DFT results

| Crystal | Space group | System | Functional | Theoretical band-gap energy [eV] | experiment |
|---|---|---|---|---|---|
| Mo4Ta3 | No. 107 | - | r2SCAN-L | 0.00 | - |
| Ag2Au5Mg | No. 139 | - | vdW-DF3-opt2 | 0.00 | - |
| SnAgMn2Se4 | No. 121 | - | DFT-LDA | 0.00 | - |
| wolframite TaInO4 | - | -2% biaxial strain in the (010) plane | r2SCAN meta-GGA | 4.33 | - |
| Cs2SiS3 | No. 12 | +3% uniaxial strain along [100], other dimensions held | HSE06 hybrid DFT | 4.04 | - |
| BiAuTe | No. 15 | - | HSE12 | 0.66 | - |
| MgPb3S4 | No. 123 | +3% biaxial strain in the (001) plane | SCAN | 0.67 | - |
| Ga4In2SeS5 | No. 8 | - | evGW@r2SCAN | 2.51 | - |
| InAlSe2 | I-42d | at 1 GPa | PBEsol0 | 2.36 | - |
| Cu11Co | No. 12 | +4.5% biaxial strain in the (010) plane | HSE06 hybrid DFT | 0.00 | - |
| AuV8 | No. 139 | - | PBEsol+DMFT | 0.00 | - |
| ordered Ba0.25Ca0.75Se | No. 65 | on the lattice of BaCa3S4 | LDA (VWN) | 1.49 | - |
| 2H-AlAgO2 | - | - | GLLB-SC | 2.67 | AlAgO2 (β, cristobalite type): band gap 2.95 eV |
| SnV2O6 | No. 162 | no spin | LAK | 0.00 | - |
| Ga3Rh2Ru | No. 123 | - | DFT (PBEsol) | 0.00 | - |
| Zr2VReGe2 | P-4m2 | - | PBEsol+DMFT | 0.00 | - |
| C3H6N8 | P-1 | at 3 GPa | rVV10 | 3.71 | - |
| ScOF | No. 59 | - | GW (G0W0 from HSE06) | 7.90 | - |
| CBr3F | No. 62 | at 3 GPa | HSE06+D3(BJ) | 4.66 | - |
| Bi2Ca4O | No. 139 | +1.5% biaxial strain in the (100) plane | AM05 | 0.79 | - |
| MoW2NbSe8 | No. 156 | - | LDA+SOC | 0.00 | - |
| Bi3Se4 | No. 166 | -2% biaxial strain in the (0001) plane | rev-vdW-DF2 | 0.00 | - |
| Bi2TeO6 | No. 64 | -2% biaxial strain in the (100) plane | r2SCAN meta-GGA | 2.08 | - |
| GaNiPtCu | No. 129 | - | HSE06 hybrid DFT | 0.00 | - |
| Ga2Ru2Ca3Sr | No. 8 | - | HSE03 | 0.00 | - |
| SrBa2Sb2 | No. 164 | - | DFT (PBEsol) | 0.18 | - |
| GaPbInF6 | No. 149 | on the lattice of InCdGaF6 | SOGGA11-X | 5.31 | - |
| TiSrO3 | No. 99 | - | GW (G0W0 from PBEsol) | 3.46 | TiSrO3 (perovskite): band gap 3.2 eV (n-type anode, band-gap light photon energy) |
| LaHO2 | No. 11 | - | r2SCAN meta-GGA | 4.39 | - |
| ZrRb2Br6 | No. 225 | - | HSE06+SOC | 3.72 | - |
| CuCaCl6 | No. 148 | - | GAM | 0.00 | - |
| SnRhTe | No. 14 | at 1 GPa | M05-2X | 2.72 | - |